At the r²SCAN with semicore states level, an O atom (bonded to 3 In and 1 Ga at 1.85 to 2.30 Å) in a-InGaZnO4 cooled at a rate of 3 × 10¹² K/s (melt-quench model no. 8, without defects) (remark: such values missed their lab check; a learned potential made the glass) shows a quadrupole coupling C_Q of ¹⁷O of -3.19 MHz.